{"compound": "monoclinic Cd8Se7Te", "space_group": "C2/m", "method": "DFT (r2SCAN)", "D_calc [g/cm³]": 6.901, "mean distance to the closest neighbouring atom [Å]": 2.825, "cell parameter a [Å]": 14.07, "unit-cell parameter b [Å]": 8.136, "cell length c [Å]": 7.043, "conventional-cell β [°]": 109.5}
{"compound": "hexagonal tin ditelluride", "space_group": "P6_3mc", "method": "PBE+D3(BJ)", "D_calc [g/cm³]": 6.798, "mean distance to the closest neighbouring atom [Å]": 3.004, "cell parameter a [Å]": 4.196, "cell length c [Å]": 11.98, "mean bond length between the Te site and its 3 nearest neighbours [Å]": 3.010}
{"compound": "rhombohedral Mg5Se2Te3", "space_group": "R3m", "method": "DFT-PBE", "D_calc [g/cm³]": 3.515, "mean distance to the closest neighbouring atom [Å]": 2.682, "cell parameter a [Å]": 4.453, "cell length c [Å]": 54.67, "mean bond length between the Mg site and its 4 nearest neighbours [Å]": 2.732}
{"compound": "Zn3InGaO6", "space_group": "R3m", "method": "DFT-PBE", "D_calc [g/cm³]": 5.849, "mean distance to the closest neighbouring atom [Å]": 2.003, "cell parameter a [Å]": 3.339, "cell length c [Å]": 42.05, "mean bond length between the Ga site and its 5 nearest neighbours [Å]": 1.956}
{"compound": "cubic perovskite strontium hafnate", "method": "DFT (r2SCAN)", "D_calc [g/cm³]": 7.537, "mean distance to the closest neighbouring atom [Å]": 2.223, "cell parameter a [Å]": 4.106, "mean bond length between the Hf site and its 6 nearest neighbours [Å]": 2.053, "experiment": "a = 4.08 Å (E2_1 (perovskite type), listed as cubic, diffraction); SrHfO3 (perovskite): density 7.74 g/cm³ (from unit-cell volume)"}
{"compound": "trigonal TiSi7C8", "space_group": "P3m1", "method": "DFT (r2SCAN)", "D_calc [g/cm³]": 3.313, "mean distance to the closest neighbouring atom [Å]": 1.894, "cell parameter a [Å]": 3.106, "cell length c [Å]": 20.43, "mean bond length between the Ti site and its 4 nearest neighbours [Å]": 1.994}
{"compound": "hexagonal Ga2ScN3", "space_group": "P6_3mc", "method": "DFT-PBE", "D_calc [g/cm³]": 4.929, "mean distance to the closest neighbouring atom [Å]": 1.993, "cell parameter a [Å]": 3.317, "cell length c [Å]": 16.02, "mean bond length between the Sc site and its 4 nearest neighbours [Å]": 2.067}
{"compound": "orthorhombic InB5N4P2", "space_group": "Amm2", "method": "r2SCAN+D3(BJ)", "D_calc [g/cm³]": 3.141, "mean distance to the closest neighbouring atom [Å]": 1.583, "cell parameter a [Å]": 5.900, "unit-cell parameter b [Å]": 2.804, "cell length c [Å]": 18.34, "mean bond length between the In site and its 2 nearest neighbours [Å]": 1.992}